Computed values

Cs2CaGeF6 in Fm-3m, #225
functional: HSE06 hybrid DFT
net magnetic moment μ: 0.00 Bohr magnetons per atom

LiHo2Al in Fm-3m, #225
functional: r2SCAN meta-GGA
remark: 4f moments left out
net magnetic moment μ: 0.00 Bohr magnetons per atom

Pd4Cu3In in P4/mmm
functional: r2SCAN meta-GGA
net magnetic moment μ: 0.00 Bohr magnetons per atom

ZrGeSi in Cmcm, #63
functional: r2SCAN meta-GGA
net magnetic moment μ: 0.00 Bohr magnetons per atom

Ag7BiO8 in Fm-3m, #225
functional: r2SCAN meta-GGA
net magnetic moment μ: 0.00 Bohr magnetons per atom

Ca2Ir3P in R-3m, #166
functional: r2SCAN meta-GGA
net magnetic moment μ: 0.00 Bohr magnetons per atom

KPd3As4 in P6/mmm, #191
functional: GGA-PBE
net magnetic moment μ: 0.00 Bohr magnetons per atom

MgAl4Sb5 in I-4, #82
functional: r²SCAN+rVV10
net magnetic moment μ: 0.00 Bohr magnetons per atom

Cs2TlAgF6 in Fm-3m
functional: r2SCAN meta-GGA
net magnetic moment μ: 0.00 Bohr magnetons per atom

LiIr2Sn in Fm-3m
functional: GGA-PBEsol
net magnetic moment μ: 0.00 Bohr magnetons per atom

Y(OH)2Br in P21/m, #11
functional: optB86b-vdW
net magnetic moment μ: 0.00 Bohr magnetons per atom

Ba3CaP2Cl2 in Cm, #8
functional: r²SCAN+rVV10
net magnetic moment μ: 0.00 Bohr magnetons per atom

monoclinic Cu2SnS3
functional: r²SCAN+rVV10
net magnetic moment μ: 0.00 Bohr magnetons per atom

RbGeClF3 in Cm, #8
functional: r2SCAN meta-GGA
net magnetic moment μ: 0.00 Bohr magnetons per atom

CaLaO(BO3) in R32, #155
functional: r2SCAN meta-GGA
net magnetic moment μ: 0.00 Bohr magnetons per atom

CrVO4-type InPO4
functional: optB86b-vdW
net magnetic moment μ: 0.00 Bohr magnetons per atom

PtTl2 in Fm-3m, #225
functional: r2SCAN meta-GGA
net magnetic moment μ: 0.00 Bohr magnetons per atom

LiBeGe2P in P3m1, #156
functional: r2SCAN meta-GGA
net magnetic moment μ: 0.00 Bohr magnetons per atom

V2CuSi2 in Immm, #71
functional: r2SCAN meta-GGA
net magnetic moment μ: 0.00 Bohr magnetons per atom

Ba2CuPtF2 in R3m, #160
functional: r2SCAN meta-GGA
net magnetic moment μ: 0.00 Bohr magnetons per atom

ZrV2H3 in Cc
functional: r2SCAN meta-GGA
net magnetic moment μ: 0.00 Bohr magnetons per atom

Cs2Se3 in Cmc21, #36
functional: r2SCAN meta-GGA
net magnetic moment μ: 0.00 Bohr magnetons per atom

Rb2GeS2 in P21/m
functional: r²SCAN+rVV10
net magnetic moment μ: 0.00 Bohr magnetons per atom

TlScOF2 in P4/mmm, #123
functional: GGA-PBEsol
net magnetic moment μ: 0.00 Bohr magnetons per atom